With PBEsol, we obtain for Cd2HgSnS4 (Pmm2) a hole mass (harmonic mean over directions) of 1.273 m_e.
Calculations on VGaO4 (I-4, No. 82) with r²SCAN (remark: doubtful) yield a hole mass (harmonic mean over directions) of 5.084 m_e.
With PBEsol, we obtain for ordered Mg0.5Cd0.25Zn0.25Te (Cm, No. 8) a hole mass (harmonic mean over directions) of 0.357 m_e, a shear modulus (Hill average) of 13.82 GPa, a Young's modulus (Hill average) of 37.18 GPa, a highest zone-centre vibration of the computed cell of 263.6 cm⁻¹, an energy of mixing from Cd3ZnTe4 and Mg3ZnTe4 in the Cm structure of 1.130 meV/atom and a Poisson's ratio (Hill average) of 0.345.
Calculations on MgCd2PbSSe3 (Pm) with r²SCAN+SOC yield a hole mass (harmonic mean over directions) of 0.545 m_e.
With WC, we obtain for ordered LaIn0.5Ga0.5O3 (R-3, No. 148) a hole mass (harmonic mean over directions) of 1.462 m_e.
With BEEF-vdW, we obtain for SrCO3 (Imm2, No. 44) (remark: doubtful) a hole mass (harmonic mean over directions) of 3.972 m_e.
Calculations on V3TaZn6O16 (Cm, No. 8) with r²SCAN+D3(BJ)-ATM yield a hole mass (harmonic mean over directions) of 1.694 m_e and an energy of mixing from Zn3V2O8 and Zn3Ta2O8 in the Cmce structure of -0.511 meV/atom.
With r²SCAN, we obtain for ordered NaGa0.5Al0.5O2 (I-4, No. 82) a hole mass (harmonic mean over directions) of 2.852 m_e.
With r²SCAN, we obtain for Mg6SiO8 (Fm-3m, No. 225) a hole mass (harmonic mean over directions) of 2.491 m_e.
With r²SCAN+rVV10, we obtain for Pb4Br4ICl3 (Cm) (remark: doubtful) a hole mass (harmonic mean over directions) of 1.855 m_e.
With optPBE-vdW, we obtain for NbGaO4 (I-4, No. 82) (remark: doubtful) a hole mass (harmonic mean over directions) of 5.035 m_e.
With r²SCAN+D3(BJ), we obtain for Po3SeS5 (P1, No. 1) a hole mass (harmonic mean over directions) of 0.295 m_e, a highest zone-centre vibration of the computed cell of 435.4 cm⁻¹ and an energy of mixing from PoSe2 and PoS2 in the C2/m structure of 4.009 meV/atom.
With r²SCAN, we obtain for CsLi2Sb (R-3m) a hole mass (harmonic mean over directions) of 0.357 m_e.
Calculations on MoLu2O6 (I-42m, No. 121) with vdW-DF-cx yield a hole mass (harmonic mean over directions) of 2.268 m_e.
Calculations on ordered Mg0.5Cd0.5Ga2O4 (F-43m, No. 216) with PBEsol (remark: doubtful) yield a hole mass (harmonic mean over directions) of 3.058 m_e.
Calculations on ordered Zn0.75Hg0.25S0.5Se0.5 (C2, No. 5) with r²SCAN yield a hole mass (harmonic mean over directions) of 0.283 m_e, a highest zone-centre vibration of the computed cell of 307.8 cm⁻¹ and an energy of mixing from Hg2SSe and Zn2SSe in the I-42d structure of 8.859 meV/atom.